Simulation summary

1. VPdNi6 (space group P4/mmm), neutral nickel-on-palladium antisite, 32-atom host supercell: DFT-LDA N(E) within ~0.4 eV of E_F 1.463 states/eV per atom, M_tot per cell 0.007 μB, maximum local spin moment 0.001 μB
2. GaBNP (space group Pmc21), Ge substituting for B, 1 in 8: PET-OMat-S (machine-learned potential) substitutional energy 1.59 eV